Computed values

| compound | case | method | remark | result |
|---|---|---|---|---|
| a-Al2O3 (7.2 OH/nm²) | reaction Mo(CO)6 → Mo(CO)5* + CO at a full inhibitor layer of CF3COOH (bound by CF3COOH + OH* → C2O2F3* + H2O; 3.6 per nm²), less one molecule per cell,, 10 Pa gas pressure, 1.11 nm² cell | transition-state theory on HSE06-D3(BJ)//r2SCAN+rVV10 | not checked against measurements; one patch of a glass that a learned potential made; the slab has a lower form; with estimated vibrations | base-10 logarithm of the unimolecular rate constant from the adsorbed state in s⁻¹ at 250 °C -3.3 |
| amorphous Si3N4 with 4.3 NH2 and 4.3 NH per nm², carrying the product of N-H* + Mo(NtBu)2(NMe2)2 → N-Mo(NtBu)2(NMe2)* + HNMe2 | reaction Mo(NtBu)2(NMe2)* + H2 → MoH(NtBu)(NHtBu)(NMe2)*, 10 Pa gas pressure, 2.33 nm² cell | transition-state theory on HSE06-D3(BJ)//r2SCAN+rVV10 | not checked against measurements; its edge-sharing tetrahedra may be unusually reactive; one patch of a glass that a learned potential made; the slab has a lower form; with estimated vibrations | base-10 logarithm of the unimolecular rate constant from the adsorbed state in s⁻¹ at 250 °C -1.3 |
| a-SiO2 (4.1 OH/nm²) | reaction Mo(CO)6 → Mo(CO)5* + CO at a full inhibitor layer of pivalic acid (bound by tBuCOOH + OH* → C5H9O2* + H2O; 2.8 per nm²), less one molecule per cell,, 10 Pa gas pressure, 1.45 nm² cell | transition-state theory on ωB97M-V//r2SCAN+rVV10 | not checked against measurements; one patch of a glass that a learned potential made; the slab has a lower form; with estimated vibrations | base-10 logarithm of the unimolecular rate constant from the adsorbed state in s⁻¹ at 250 °C 0.5 |
| bare W(110) slab | reaction Zr(NMe2)4 → Zr(NMe2)3* + NMe2* (Zr(NMe2)4 = tetrakis(dimethylamido)zirconium) at a full inhibitor layer of bis(dimethylamino)dimethylsilane (bound by SiMe2(NMe2)2 → SiC4H12N* + C2H6N*; 1.3 per nm²), 10 Pa gas pressure, 1.48 nm² cell | transition-state theory on rev-vdW-DF2//r2SCAN+rVV10 | not checked against measurements; the inhibitors move aside, over an unknown barrier; with estimated vibrations | base-10 logarithm of the unimolecular rate constant from the adsorbed state in s⁻¹ at 250 °C -10.2 |
| bare Ru(0001) slab | reaction SiMe3(NHSiMe3) → hmds* + H* (by N-H scission; SiMe3(NHSiMe3) = hexamethyldisilazane), 10 Pa gas pressure, 1.01 nm² cell | transition-state theory on rev-vdW-DF2//r2SCAN+rVV10 | this method missed its lab check on sticking probabilities; with estimated vibrations | base-10 logarithm of the unimolecular rate constant from the adsorbed state in s⁻¹ at 250 °C 1.7 |
| amorphous WO3 with an OH density of 4.1 nm⁻², as a model of native W oxide | reaction O-H* + MoO2Cl2 → O-MoO2Cl* + HCl at a full inhibitor layer of butanethiol (bound by BuSH + OH* → C4H9S* + H2O; 4.1 per nm²), less one molecule per cell,, 10 Pa gas pressure, 1.46 nm² cell | transition-state theory on optB88-vdW//r2SCAN+rVV10 | not checked against measurements; one patch of a glass that a learned potential made; with estimated vibrations | base-10 logarithm of the unimolecular rate constant from the adsorbed state in s⁻¹ at 400 °C 4.6 |
| bare TiN(100) | reaction Ru(C6H6)(chd) → Ru(chd)* + C6H6* (Ru(C6H6)(chd) = (benzene)(1,3-cyclohexadiene)ruthenium) at a full inhibitor layer of acetic acid (bound by AcOH → C2H3O2* + ½ H2; 5.6 per nm²), 1.78 nm² cell, gas at 10 Pa | transition-state theory on optB88-vdW//r2SCAN+rVV10 | not checked against measurements; from a constrained structure, not a true saddle; with estimated vibrations | base-10 logarithm of the unimolecular rate constant from the adsorbed state in s⁻¹ at 250 °C -45.3 |
| amorphous HfO2 (OH density 6.7 nm⁻²) with MoF6 dissociatively chemisorbed as MoF5* and F* (the Mo atom having extracted one surface O in the relaxed product) | reaction MoOF5* + H2 → MoHF5(OH)*, 10 Pa gas pressure, 1.19 nm² cell | transition-state theory on HSE06-D3(BJ)//r2SCAN+rVV10 | not checked against measurements; one patch of a glass that a learned potential made; the precursor's own reaction is doubtful; with estimated vibrations | base-10 logarithm of the unimolecular rate constant from the adsorbed state in s⁻¹ at 250 °C -8.8 |
| bare WC(0001), ending in W | reaction Hf(NMe2)4 → Hf(NMe2)3* + NMe2* (Hf(NMe2)4 = tetrakis(dimethylamido)hafnium), 0.88 nm² cell, gas at 10 Pa | transition-state theory on rev-vdW-DF2//r2SCAN+rVV10 | this method missed its lab check on sticking probabilities; crowded by its periodic images; with estimated vibrations | base-10 logarithm of the unimolecular rate constant from the adsorbed state in s⁻¹ at 250 °C 4.6 |
| Si(110), with one H on each top Si atom | reaction Si-H* + SiMe3(NMe2) → Si-NMe2* + SiHMe3 (SiMe3(NMe2) = (dimethylamino)trimethylsilane), 1.25 nm² cell, gas at 10 Pa | transition-state theory on ωB97M-V//r2SCAN+rVV10 | r2SCAN+rVV10 missed its lab check on sticking probabilities; with estimated vibrations | base-10 logarithm of the unimolecular rate constant from the adsorbed state in s⁻¹ at 250 °C -13.7 |